Computed values

- (112̄0)-oriented AgBr₃ surface [#166], 12.5 Å film: HSEsol (remark: doubtful: it includes the strain energy of another functional's geometry) surface energy 0.10 J/m²